First-principles data

- vacuum-separated HfO2 (010) slab containing 6 cation planes and constructed from the antipolar orthorhombic structure (space group Pbca), Miller indices referred to a 10.0 × 5.2 × 5.0 Å cell, under -1.5% biaxial strain, clean surfaces: r²SCAN+rVV10 (remark: not checked against measurements) effective coordination number in cation layer 1 (counted from the surface, mean of both faces) 5.1, effective coordination number in cation layer 2 (counted from the surface, mean of both faces) 6.8, effective coordination number in cation layer 3 (counted from the surface, mean of both faces) 6.8
- a free-standing (001) film of 8 cation layers cut from polar orthorhombic (Pca21) Hf0.5Zr0.5O2, polar axis c, Hf and Zr in alternate planes, in-plane lattice relaxed, with areas as cut, bare, faces named by its polarization as cut: r²SCAN+rVV10 (remark: not checked against measurements; the film left that phase as it relaxed, and what it became depends on the search) effective coordination number in cation layer 1 (counted from the polarization's positive face) 5.1, effective coordination number in cation layer 2 (counted from the polarization's positive face) 6.2, effective coordination number in cation layer 3 (counted from the polarization's positive face) 6.5, effective coordination number in cation layer 4 (counted from the polarization's positive face) 6.5, effective coordination number in cation layer 5 (counted from the polarization's positive face) 6.5, effective coordination number in cation layer 6 (counted from the polarization's positive face) 6.5
- slab model of the monoclinic ZrO2 (111) surface (P21/c, free-standing, 5 cation layers), 1 × (O → 2 Cl) per face per cell, cell area 49 Å²: r²SCAN+rVV10 (remark: not checked against measurements) effective coordination number in cation layer 1 (counted from the face with the higher vacuum level) 5.8, effective coordination number in cation layer 2 (counted from the face with the higher vacuum level) 6.6, effective coordination number in cation layer 3 (counted from the face with the higher vacuum level) 6.7, effective coordination number in cation layer 4 (counted from the face with the higher vacuum level) 6.7, effective coordination number in cation layer 5 (counted from the face with the higher vacuum level) 5.9